DFT results

Q: What does optB88-vdW give for As₂Pt (001) in C2/m (d_slab = 22.1 Å) (remark: doubtful: it includes the strain energy of another functional's geometry)?
A: The surface energy γ is 0.81 J m-2.

Q: What does LDA (VWN) give for CdNiPt₂ (010) in C2/m (d_slab = 8.3 Å) (remark: doubtful: it includes the strain energy of another functional's geometry)?
A: The surface energy γ is 2.14 J m-2.

Experiment gives CTa (phase not stated) a mean surface energy of 1.29 J/m² (1373 K).
Task: estimate the CHGNet 0.3.0 (machine-learned potential) result for rock-salt CTa (001) (d_slab = 6.7 Å).
Answer: surface energy γ 0.66 J m-2

In the lab, ZnSe (F-43m) shows a surface energy of 0.6 J/m² ((110) face, fracture energy, fracture experiments).
Q: What does PBEsol give for the (10-10) surface of wurtzite ZnSe in P63mc (10.3 Å film)?
A: The surface energy γ is 0.37 J m-2.

Q: What does PBEsol give for CoNiSi₂Ti₂ (100) in Pmn2₁ (d_slab = 7.3 Å) (remark: doubtful: it includes the strain energy of another functional's geometry)?
A: The surface energy γ is 2.85 J m-2.

Task: estimate the revPBE result for the (100) surface of GeSiN2O in P21 (9.7 Å film) (remark: doubtful: it includes the strain energy of another functional's geometry).
Answer: surface energy γ 1.56 J m-2

Q: What does PBEsol give for O₄TiZr (100) in Pmn2₁ (d_slab = 5.8 Å)?
A: The surface energy γ is 0.37 J m-2.

Q: What does LDA give for the (11-20) surface of CdSnTe3 in R3m (8.7 Å film) (remark: doubtful: it includes the strain energy of another functional's geometry)?
A: The surface energy γ is 0.33 J m-2.

When O2Ti (anatase, I41/amd) is measured, the mean surface energy is 0.74 J/m² (anhydrous surface).
Q: What does PBE give for anatase O₂Ti (110) (d_slab = 6.7 Å) (remark: doubtful: it includes the strain energy of another functional's geometry)?
A: The surface energy γ is 1.21 J m-2.

Task: estimate the PET-MAD-S 1.6 (machine-learned potential) result for AlGaO₃ (112̄0) in R3̄ (d_slab = 4.9 Å).
Answer: surface energy γ 1.84 J m-2

Task: estimate the PBEsol result for NiPdSi₂ (100) in Pmn2₁ (d_slab = 6.8 Å).
Answer: surface energy γ 1.81 J m-2

Q: What does TPSS give for rutile GeO₂ (101) (d_slab = 4.8 Å) (remark: doubtful: it includes the strain energy of another functional's geometry)?
A: The surface energy γ is 1.34 J m-2.

Q: What does PBE give for AlKMo₂O₈ (101̄0) in P3̄m1 (d_slab = 9.7 Å) (remark: doubtful: the cell isn't fully relaxed)?
A: The surface energy γ is 1.91 J m-2.

Task: estimate the PBE result for the (111) surface of CoCu3 in Pm-3m (8.2 Å film) (remark: doubtful: it includes the strain energy of another functional's geometry).
Answer: surface energy γ 1.46 J m-2

Task: estimate the AM05 result for the (001) surface of AgAsO2 in C2 (12.6 Å film).
Answer: surface energy γ 0.32 J m-2

Q: What does MACE-MPA-0 (machine-learned potential) give for Nb₃O₈Ta (100) in Cmmm (d_slab = 3.5 Å)?
A: The surface energy γ is 1.07 J m-2.

Q: What does SevenNet-0 (machine-learned potential) give for the (11-20) surface of Hf2TiCN2 in P3m1 (9.5 Å film)?
A: The surface energy γ is 2.45 J m-2.

As measured, Ti (P63/mmc) has a mean surface energy of 1.7 J/m².
Task: estimate the WC result for fcc Ti (001) (d_slab = 8.2 Å) (remark: doubtful: it includes the strain energy of another functional's geometry).
Answer: surface energy γ 1.80 J m-2

Q: What does PET-MAD-S 1.6 (machine-learned potential) give for the (100) surface of Cd2Zn3Se4Te in Imm2 (4.2 Å film)?
A: The surface energy γ is 0.31 J m-2.

Q: What does r2SCAN give for CuO (101) in P4₂/mmc (d_slab = 12.8 Å)?
A: The surface energy γ is 0.81 J m-2.

Q: What does PBE give for the (110) surface of YScInN3 in I4mm (4.7 Å film)?
A: The surface energy γ is 0.83 J m-2.

Q: What does PBEsol give for Pb₂Rh (101) in I4/mcm (d_slab = 11.0 Å)?
A: The surface energy γ is 0.74 J m-2.

Task: estimate the LDA result for the (100) surface of TaTe4 in P4/mcc (13.2 Å film) (remark: doubtful: it includes the strain energy of another functional's geometry).
Answer: surface energy γ 0.28 J m-2

Task: estimate the PBEsol result for HfMoN₂ (112̄0) in P6̄m2 (d_slab = 7.3 Å) (remark: doubtful: it includes the strain energy of another functional's geometry).
Answer: surface energy γ 1.46 J m-2

Q: What does PET-OMAD-S+D3(BJ) (machine-learned potential) give for the (010) surface of BiSbSTe2 in C2/m (6.3 Å film)?
A: The surface energy γ is 0.76 J m-2.

Q: What does PET-MAD-S 1.6 (machine-learned potential) give for rhombohedral NaNbO₃ (112̄0) in R3c (d_slab = 11.0 Å)?
A: The surface energy γ is 0.99 J m-2.

Q: What does r2SCAN+rVV10 give for AlAs₄Ga₄Sb (010) in Cm (d_slab = 8.1 Å) (remark: doubtful: it includes the strain energy of another functional's geometry)?
A: The surface energy γ is 0.81 J m-2.

Q: What does LDA give for wurtzite MgTe (112̄0) (d_slab = 4.6 Å) (remark: doubtful: it includes the strain energy of another functional's geometry)?
A: The surface energy γ is 0.40 J m-2.

Task: estimate the PET-OMAD-S (machine-learned potential) result for Hf₂N₃Ti (101̄0) in P3̄m1 (d_slab = 10.8 Å).
Answer: surface energy γ 2.87 J m-2

Task: estimate the r2SCAN result for Al₄AsSb₃ (112̄0) in R3m (d_slab = 4.3 Å).
Answer: surface energy γ 0.53 J m-2

Q: What does CHGNet 0.3.0 (machine-learned potential) give for the (112̄0) facet of rosiaite (O₆PbSb₂) (d_slab = 8.1 Å)?
A: The surface energy γ is 0.76 J m-2.

Q: What does PBE give for CuPt-type AsGa₂Sb (112̄0) (d_slab = 8.3 Å) (remark: doubtful: it includes the strain energy of another functional's geometry)?
A: The surface energy γ is 0.45 J m-2.